Computed values

Formula	Space group	System	Method	Result
monoclinic Cs1 Ga5 S8	C2/m, #12	-	DFT-r2SCAN	mean first-shell distance ⟨R⟩ for the Ga site 2.462 Å
hexagonal Al7 Rh1	P-6m2, #187	10 GPa	SevenNet-l3i5 (machine-learned potential)	atomic volume 15.1 Å³ per atom
monoclinic Co2 Pd3	C2/m, #12	-	AM05	DOS within ~0.2 eV of EF 1.076 states/eV per atom; spin polarization near the Fermi level -77.93 %; highest spin moment of any atom 1.944 μ_B
rhombohedral As2 O8 Sr3	R-3m, #166	keeping the Sr3Nb2O8 lattice	DFT-PBEsol	hole effective mass (harmonic mean over directions) 2.333 mₑ
trigonal dimanganese nitride (Mn2N)	P-31m, #162	-	MACE-MPA-0 (machine-learned potential)	Hill shear modulus 81.62 GPa; E_VRH 193.0 GPa; C11 208.8 GPa; C12 49.76 GPa; C13 48.05 GPa; C33 202.6 GPa
MgCl2	-	sheet	DFT-HSE06	VBM depth below vacuum 9.23 eV
tetragonal ordered Zn0.5Cd0.5Te	P-4m2, #115	uniaxially strained by +1.5% along [110]	DFT-HSE06	computed minimum direct energy gap 1.721 eV
trigonal Al1 Cu2 Fe1 O4	P-3m1, #164	+1% (10-10) biaxial strain	DFT-PBEsol	net magnetic moment μ 0.12 Bohr magnetons per atom